HfMoNb2Ge2 in I4mm was studied in DFT-PBEsol, where its lowest q = 0 optical phonon frequency ν_opt (minus sign if imaginary) equals 79.82 cm-1. Within r²SCAN+rVV10, hexagonal HfSe₂Te₂W in P-6m2 is found to have a lowest q = 0 optical phonon frequency ν_opt (minus sign if imaginary) of 17.86 cm-1. orthorhombic AlGa₄In₂P₇ in Imm2 (under uniaxial strain of -2% in the [100] direction) was studied in DFT (r2SCAN), where its lowest q = 0 optical phonon frequency ν_opt (minus sign if imaginary) equals 52.64 cm-1, its relative permittivity εr (electronic contribution, averaged over directions) equals 9.145 and its isotropically averaged refractive index n(λ → ∞) equals 3.024. Within DFT (r2SCAN), tetragonal Ag₂CdGeTe₄ in I-4 is found to have a lowest q = 0 optical phonon frequency ν_opt (minus sign if imaginary) of 24.44 cm-1, an average lattice thermal conductivity at room temperature of 1.244 W/(m K), a phonon thermal conductivity perpendicular to the c-axis at room temperature of 1.247 W/(m K), a lattice thermal conductivity parallel to c (300 K) of 1.239 W/(m K) and a lattice thermal conductivity (κxx + κyy + κzz)/3 at room temperature with one isotope per element of 1.251 W/(m K).